Task: estimate the transition-state theory on r2SCAN+rVV10 result for the reaction Si-N + HBr → Si-Br + H-N of one molecule with one Si-N bond in hydrogenated a-SiCN containing 39 atom % H (Si36N22C28H54 supercell) (at one 1.77 Å bond picked for a low transition state, with the attacked Si bonded to 1 H, 1 N and 2 C, and the leaving N to 1 H and 2 Si at angles of 114° and 121° to the bond) (remark: not checked against measurements; the glass is a bond-switching model; may be several orders of magnitude too high; the highest of 2 saddles; no tunnelling or back reaction).
Answer: log10 of the rate constant in s⁻¹ from the pre-reaction complex at 25 °C 5.7 and log₁₀ of the pseudo-first-order rate constant per bond in s⁻¹, in equilibrium with gas at 1 bar and 25 °C 5.5

Q: What does r2SCAN ΔSCF on r2SCAN+rVV10 geometries give for a C atom (bonded to O and 2 C; one of 4 alike) of gaseous bis(acetylacetonato)nickel (Ni(acac)2) (free molecule) (remark: its lab check passed, but lacked some of these elements)?
A: The C 1s XPS binding energy on the vacuum scale with single-line experimental calibration is 291.89 eV, the ΔBE(C 1s) vs. gas-phase CH4 (reference C bonded to 4 H) is 1.05 eV, the initial-state component of the C 1s binding energy shift with respect to C coordinated by 4 H atoms in gaseous CH4 is 2.76 eV and the C 1s BE shift due to final-state effects, referenced to C with 4 bonded H neighbors in CH4 vapor is -1.71 eV.

Task: estimate the optB88-vdW//r2SCAN+rVV10 result for the reaction [C6H4N3]* + MoO2Cl2 → Cl* + [C6H4N3]MoO2Cl at a full inhibitor layer of benzotriazole (bound by benzotriazole + NH2* → C6H4N3* + NH3; 3.4 per nm²) on amorphous Si3N4 film surface with NH2 and NH site densities of 4.3 and 4.3 nm⁻², respectively (1.16 nm² of surface per supercell) (remark: not checked against measurements; its edge-sharing tetrahedra may be unusually reactive; one patch of a glass that a learned potential made; the slab has a lower form).
Answer: reaction energy to the adsorbed products, relative to the separated reactants 0.19 eV and overall energy change of reaction from isolated reactants to isolated products 0.96 eV

Task: estimate the PBEsol + non-self-consistent spin-orbit coupling on rescaled r2SCAN geometries result for a free-standing [111] nanowire (d = 1.18 nm) of PtAl [P213] (longitudinal transport at 300 K, one 64-atom Al32Pt32 unit per period) (remark: not checked against measurements; the k-mesh may miscount a channel).
Answer: ballistic conductance 2.75 G₀, area-specific ballistic conductance G_bal/A 0.194 ×10¹⁵ S/m², ballistic conductance per area normalized to the bulk value 0.960 and conductivity relative to bulk at the same constant relaxation time 0.366

Task: estimate the r2SCAN+rVV10//rev-vdW-DF2 result for the reaction WO(OH)Cl2* → WO2Cl2* + H* on Si-terminated tetragonal WSi2(112) (remark: the same calculation in rev-vdW-DF2 missed its lab check; the surface itself rearranges).
Answer: E_TS − E_IS, with the adsorbed reactant as initial state 0.87 eV

Q: What does a collision-limit estimate on ωB97M-V//PBE0-D3(BJ) give for the gas-phase reaction MoCl4 → MoCl3 + Cl (remark: not checked against measurements)?
A: The upper limit of log10 k∞ (k∞ in s⁻¹) at 200 °C is -18.4, the upper limit of log10 k∞ (k∞ in s⁻¹) at 300 °C is -12.2 and the upper limit of log10 k∞ (k∞ in s⁻¹) at 400 °C is -7.9.

Task: estimate the DFT-PBEsol result for the O adatom on the (100) surface of Cu [Fm-3m] ((9 -1 1) vicinal slab, no reconstruction, steps ∥ [011], terraces 11.4 Å across, 1 O/7.6 Å of step, step adsorption with Cu coordination of 2 (terrace) and 2 (step foot)) (remark: not checked against measurements; on a coarse k-mesh; may be a saddle).
Answer: energy relative to the most stable step site 0.33 eV

Q: What does DFT-HSE06 give for one F atom replacing one O atom in amorphous In-Ga-Zn oxide (In:Ga:Zn atomic ratio 5:1:6) (E_F at CBM, vs. ½F2 and ½O2, original O-site coordination: 1 Ga (1.84 Å) + 2 In (2.06, 2.16 Å)) (remark: a learned potential made the glass; not checked against measurements; one site in one model; includes a lasting rearrangement of the glass)?
A: The energy required to form the defect in charge state +1 is -0.92 eV and the energy required to form the defect in charge state -1 is 0.74 eV.